First-principles data

| compound | space group | system | measured | theory | result |
|---|---|---|---|---|---|
| NaNb3O8 | P21/m | - | - | r²SCAN | density 3.75 g cm⁻³; decomposition energy ΔEd (compound minus competing phases) 107 meV per atom; energy of cohesion 6.33 eV per atom |
| rhombohedral Bi2GeS4 | R-3m, No. 166 | - | - | r2SCAN+rVV10 | density 6.05 g cm⁻³; decomposition energy ΔEd (compound minus competing phases) 68 meV per atom; energy of cohesion 3.41 eV per atom |
| orthorhombic Th3GeTe2 | Fddd, No. 70 | - | - | r2SCAN+rVV10 | density 9.34 g cm⁻³; decomposition energy ΔEd (compound minus competing phases) 21 meV per atom; energy of cohesion 5.88 eV per atom; density of states at the Fermi level 0.62 per eV per atom |
| tetragonal Ta8Pd36Ag4C | P4mm, No. 99 | non-spin-polarized | - | r²SCAN | density 12.78 g cm⁻³; energy of cohesion 5.03 eV per atom; density of states at the Fermi level 0.229 per eV per atom |
| monoclinic Ni7SnGe12O32 | Cm, No. 8 | - | - | r2SCAN+U | density 5.79 g cm⁻³; decomposition energy ΔEd (compound minus competing phases) 121 meV per atom |
| rhombohedral SrAl2Sb2O7 | R32, No. 155 | - | - | r²SCAN | density 4.26 g cm⁻³; decomposition energy ΔEd (compound minus competing phases) 25 meV per atom; energy of cohesion 5.35 eV per atom |
| orthorhombic RbTlSe3 | Cmc2_1, No. 36 | - | - | r²SCAN | density 5.42 g cm⁻³; decomposition energy ΔEd (compound minus competing phases) 31 meV per atom; energy of cohesion 2.70 eV per atom |
| tetragonal calcium molybdate | I4_1/amd, No. 141 | - | CaMoO4 (tetragonal, I41/a): density = 4.255 g/cm³ (X-ray density) | r2SCAN+rVV10 | density 3.77 g cm⁻³; decomposition energy ΔEd (compound minus competing phases) 60 meV per atom; energy of cohesion 6.00 eV per atom |
| hexagonal Sc3Si5 | P-62m, No. 189 | - | - | r²SCAN | density 3.42 g cm⁻³; decomposition energy ΔEd (compound minus competing phases) 26 meV per atom; energy of cohesion 5.05 eV per atom; density of states at the Fermi level 0.40 per eV per atom |
| orthorhombic CsLa2CuSe4 | Cmcm, No. 63 | - | - | r2SCAN+rVV10 | density 5.47 g cm⁻³; decomposition energy ΔEd (compound minus competing phases) -14 meV per atom; energy of cohesion 4.85 eV per atom |
| CoTa2O6 | P42/mnm | - | - | r²SCAN | density 8.35 g cm⁻³; decomposition energy ΔEd (compound minus competing phases) -26 meV per atom; energy of cohesion 6.88 eV per atom |
| half-Heusler MgPdSb | F-43m, No. 216 | - | - | r2SCAN+rVV10 | density 6.80 g cm⁻³; decomposition energy ΔEd (compound minus competing phases) -49 meV per atom; energy of cohesion 3.67 eV per atom; density of states at the Fermi level 0.40 per eV per atom |
| hexagonal HfMoN2 | P6_3/mmc, No. 194 | - | - | r²SCAN | density 11.61 g cm⁻³; energy of cohesion 6.38 eV per atom; density of states at the Fermi level 0.269 per eV per atom |
| rhombohedral LiPdSn2 | R3m, No. 160 | - | - | r²SCAN | density 6.84 g cm⁻³; decomposition energy ΔEd (compound minus competing phases) 30 meV per atom; energy of cohesion 3.46 eV per atom; density of states at the Fermi level 0.28 per eV per atom |
| tetragonal KSn2Br5 | I4/mcm, No. 140 | - | - | r2SCAN+rVV10 | density 4.56 g cm⁻³; decomposition energy ΔEd (compound minus competing phases) -15 meV per atom; energy of cohesion 3.05 eV per atom |
| tetragonal Nb2OF5 | I4/mmm, No. 139 | - | - | r²SCAN | density 3.64 g cm⁻³; decomposition energy ΔEd (compound minus competing phases) 90 meV per atom; energy of cohesion 5.55 eV per atom; density of states at the Fermi level 0.39 per eV per atom |
| tetragonal Pt5SiSb | P4/mmm, No. 123 | - | - | r²SCAN | density 16.55 g cm⁻³; decomposition energy ΔEd (compound minus competing phases) 58 meV per atom; energy of cohesion 5.53 eV per atom; density of states at the Fermi level 0.43 per eV per atom |
| orthorhombic Mn3Al2Ge | Cmmm, No. 65 | - | - | r²SCAN | density 5.81 g cm⁻³; decomposition energy ΔEd (compound minus competing phases) 20 meV per atom; energy of cohesion 3.71 eV per atom; density of states at the Fermi level 0.42 per eV per atom |
| orthorhombic silicon monoselenide | Pnma, No. 62 | - | - | r2SCAN+D4 | density 4.05 g cm⁻³; decomposition energy ΔEd (compound minus competing phases) 398 meV per atom |
| monoclinic Ho2HgO4 | C2/m, No. 12 | - | - | r²SCAN | density 9.08 g cm⁻³; decomposition energy ΔEd (compound minus competing phases) -17 meV per atom |
| La5AsSe4 | I4/mmm | - | - | r2SCAN+rVV10 | density 6.36 g cm⁻³; decomposition energy ΔEd (compound minus competing phases) 6 meV per atom; energy of cohesion 5.71 eV per atom; density of states at the Fermi level 0.53 per eV per atom |
| tetragonal NaYS4 | P4/nbm, No. 125 | - | - | r2SCAN+rVV10 | density 3.28 g cm⁻³; decomposition energy ΔEd (compound minus competing phases) 36 meV per atom; energy of cohesion 4.36 eV per atom |
| tetragonal MgTiGa2 | P4/mmm, No. 123 | - | - | r²SCAN | density 5.39 g cm⁻³; decomposition energy ΔEd (compound minus competing phases) 22 meV per atom; energy of cohesion 3.37 eV per atom; density of states at the Fermi level 0.28 per eV per atom |
| orthorhombic CuAlTeS | I2_12_12_1, No. 24 | - | - | r2SCAN+rVV10 | density 4.65 g cm⁻³; decomposition energy ΔEd (compound minus competing phases) 70 meV per atom; energy of cohesion 3.98 eV per atom |
| PtSnS | P213 | - | PtSnS (orthorhombic): density = 10.06 g/cm³ (X-ray density) | r2SCAN+rVV10 | density 9.93 g cm⁻³; decomposition energy ΔEd (compound minus competing phases) -110 meV per atom; energy of cohesion 4.90 eV per atom |
| tetragonal AgCd2AlO4 | I-42m, No. 121 | - | - | r²SCAN | density 6.14 g cm⁻³; decomposition energy ΔEd (compound minus competing phases) 93 meV per atom; energy of cohesion 4.12 eV per atom |
| tetragonal CuAlSnSe4 | I-4, No. 82 | - | - | r²SCAN | density 4.99 g cm⁻³; decomposition energy ΔEd (compound minus competing phases) 16 meV per atom; energy of cohesion 3.58 eV per atom |
| monoclinic Ag3BiSe4 | C2/m, No. 12 | - | - | r2SCAN+rVV10 | density 7.76 g cm⁻³; decomposition energy ΔEd (compound minus competing phases) 27 meV per atom; energy of cohesion 3.05 eV per atom; density of states at the Fermi level 0.37 per eV per atom |
| cubic boron arsenide | - | - | density = 5.22 g/cm³ | r2SCAN+rVV10 | density 5.23 g cm⁻³; decomposition energy ΔEd (compound minus competing phases) 7 meV per atom; energy of cohesion 4.80 eV per atom |
| monoclinic SrLaMgSbO6 | P2_1, No. 4 | - | - | r²SCAN | density 6.14 g cm⁻³; energy of cohesion 5.57 eV per atom |
| hexagonal LuInO3 | P6_3cm, No. 185 | - | density = 8.3 g/cm³ | r²SCAN | density 8.29 g cm⁻³; decomposition energy ΔEd (compound minus competing phases) 33 meV per atom; energy of cohesion 5.87 eV per atom |
| In8SbP7 | F-43m | - | - | r²SCAN | density 4.86 g cm⁻³; decomposition energy ΔEd (compound minus competing phases) 30 meV per atom; energy of cohesion 3.17 eV per atom |